First-principles data

crystal; symmetry; case; method; result
SrGa2S4; Cccm; at 600 K; r²SCAN; "median velocity of phonons carrying heat along the best-conducting direction 2.4 km/s; median heat-carrier lifetime in the most thermally conductive direction 3.4 ps"
Mg4NF5; C2/m; at 300 K; r²SCAN; "median velocity of phonons carrying heat along the best-conducting direction 3.0 km/s; median heat-carrier lifetime in the most thermally conductive direction 0.82 ps"
luberoite (Pt5Se4); -; at 600 kelvin; r²SCAN; "median velocity of phonons carrying heat along the best-conducting direction 1.7 km/s; median heat-carrier lifetime in the most thermally conductive direction 16 ps"
SnCaTeO6; P312, No. 149; at 600 kelvin; r²SCAN; "median velocity of phonons carrying heat along the best-conducting direction 2.6 km/s; median heat-carrier lifetime in the most thermally conductive direction 5.6 ps"
Au2Se; P4/nmm, No. 129; at 300 kelvin; r2SCAN+rVV10; "median velocity of phonons carrying heat along the best-conducting direction 1.0 km/s; median heat-carrier lifetime in the most thermally conductive direction 6.2 ps"
SO3; P21/c; at 300 K; r2SCAN+rVV10; "median group velocity vg of the heat carriers in the most thermally resistive direction 1.4 km/s; median lifetime of heat-carrying phonons along the direction of lowest thermal conductivity 3.7 ps"
Cr2MnS4; C2/m, No. 12; at 600 kelvin; r²SCAN; "median velocity of phonons carrying heat along the best-conducting direction 2.2 km/s; median heat-carrier lifetime in the most thermally conductive direction 2.3 ps"
BiCa3N; P63/mmc, No. 194; at 300 kelvin; r2SCAN+rVV10; "median group velocity vg of the heat carriers in the most thermally resistive direction 1.9 km/s; median lifetime of heat-carrying phonons along the direction of lowest thermal conductivity 16 ps"
PrOBr; P4/nmm, No. 129; at 600 kelvin; r2SCAN+rVV10; "median velocity of phonons carrying heat along the best-conducting direction 2.0 km/s; median heat-carrier lifetime in the most thermally conductive direction 3.0 ps"
VAlGaF6; P312, No. 149; at 300 kelvin; r2SCAN+U; "median group velocity vg of the heat carriers in the most thermally resistive direction 1.2 km/s; median lifetime of heat-carrying phonons along the direction of lowest thermal conductivity 3.0 ps"
FeCaAsF; P4/nmm, No. 129; at 300 kelvin; r²SCAN; "median velocity of phonons carrying heat along the best-conducting direction 1.8 km/s; median heat-carrier lifetime in the most thermally conductive direction 7.0 ps"
Fe2Sr2OS2F2; I4/mmm, No. 139; at 300 kelvin; r²SCAN; "median velocity of phonons carrying heat along the best-conducting direction 2.0 km/s; median heat-carrier lifetime in the most thermally conductive direction 2.7 ps"
TaMoN; P4/nmm; at 300 K; r²SCAN; "median velocity of phonons carrying heat along the best-conducting direction 2.1 km/s; median heat-carrier lifetime in the most thermally conductive direction 31 ps"
Y2BaSe4; Pnma, No. 62; at 300 kelvin; r2SCAN+rVV10; "median velocity of phonons carrying heat along the best-conducting direction 1.4 km/s; median heat-carrier lifetime in the most thermally conductive direction 8.8 ps"
AlGeSe; R-3m; at 600 K; r2SCAN+rVV10; "median group velocity vg of the heat carriers in the most thermally resistive direction 1.4 km/s; median lifetime of heat-carrying phonons along the direction of lowest thermal conductivity 60 ps"
IrLiNa2O4; P2/m, No. 10; at 600 kelvin; r²SCAN; "median group velocity vg of the heat carriers in the most thermally resistive direction 1.9 km/s; median lifetime of heat-carrying phonons along the direction of lowest thermal conductivity 3.2 ps"
In2S3; Cmc21, No. 36; at 300 kelvin; r2SCAN+rVV10; "median group velocity vg of the heat carriers in the most thermally resistive direction 1.4 km/s; median lifetime of heat-carrying phonons along the direction of lowest thermal conductivity 59 ps"
SrCu2O3; Cmmm; at 300 K; r²SCAN; "median velocity of phonons carrying heat along the best-conducting direction 2.9 km/s; median heat-carrier lifetime in the most thermally conductive direction 4.6 ps"
tetragonal YOCl; P4/nmm; at 300 K; r²SCAN; "median velocity of phonons carrying heat along the best-conducting direction 2.5 km/s; median heat-carrier lifetime in the most thermally conductive direction 2.3 ps"
BiSeBr; Pnma, No. 62; at 300 kelvin; r2SCAN+rVV10; "median group velocity vg of the heat carriers in the most thermally resistive direction 0.82 km/s; median lifetime of heat-carrying phonons along the direction of lowest thermal conductivity 22 ps"
InOCl; Pmmn, No. 59; at 600 kelvin; r2SCAN+rVV10; "median group velocity vg of the heat carriers in the most thermally resistive direction 1.3 km/s; median lifetime of heat-carrying phonons along the direction of lowest thermal conductivity 22 ps"
La2TeS2; Immm; at 300 K; r2SCAN+rVV10; "median velocity of phonons carrying heat along the best-conducting direction 1.6 km/s; median heat-carrier lifetime in the most thermally conductive direction 8.7 ps"
Co3LaO6; C2/m, No. 12; at 600 kelvin; r2SCAN+U; "median velocity of phonons carrying heat along the best-conducting direction 3.4 km/s; median heat-carrier lifetime in the most thermally conductive direction 3.1 ps"
Gd2OSeF2; P63/m, No. 176; at 600 kelvin; r²SCAN; "median velocity of phonons carrying heat along the best-conducting direction 1.7 km/s; median heat-carrier lifetime in the most thermally conductive direction 3.9 ps"